formula & system & method & remark & latent heat of sublimation at 298 K [kJ/mol] \\
\hline
sublimation 1/2 Au2(C10H17N2)2(s) → AuC10H17N2(g) (C10H17N2 has SMILES CC1(C)CC2CC(C)(C)[N-]C2=N1) & 4-formula-unit primitive cell of the Pbca molecular solid & PBE0-D4//rev-vdW-DF2 & the same calculation in rev-vdW-DF2 missed its lab check on differences between like compounds & 348.9 \\
solid Fe(C8H14NO)2 (C8H14NO has SMILES CC([O-])=CC(C)=NC(C)C) & molecular crystal, space group Iba2, 4 formula units per primitive cell & r2SCAN+rVV10//rev-vdW-DF2 & the same calculation in rev-vdW-DF2 missed its lab check on differences between like compounds & 141.3 \\
solid Mo(dmamp)2(NtBu)2 & P-1 molecular solid, 2 f.u. in each primitive cell, hypothetical packing borrowed from the analogous tungsten compound & rev-vdW-DF2 & this method missed its lab check on differences between like compounds; this functional's sublimation energies depend on the pseudopotentials & 126.6 \\
the sublimation Fe2(C4H14NSi2)4(s) → Fe2(C4H14NSi2)4(g) (C4H14NSi2 has SMILES C[SiH](C)[N-][SiH](C)C) & molecular crystal, space group P-1, 1 formula unit per primitive cell & rev-vdW-DF2 & this method missed its lab check on differences between like compounds; the crystal's bond lengths may be wrong, to judge by measurements; this functional's sublimation energies depend on the pseudopotentials & 163.8 \\
solid Ti(C4H10Se)2Cl4 (C4H10Se has SMILES CC[Se]CC) & 4 formula units per primitive cell of the P21/c molecular crystal & r2SCAN+rVV10//rev-vdW-DF2 & the same calculation in rev-vdW-DF2 missed its lab check on differences between like compounds & 131.9 \\
solid Pb(C9H10NS2)2 (C9H10NS2 has SMILES CN(Cc1ccccc1)C(=S)[S-]) & 2 formula units per primitive cell of the P2/c molecular crystal & PBE0-D4//rev-vdW-DF2 & the same calculation in rev-vdW-DF2 missed its lab check on differences between like compounds & 202.1 \\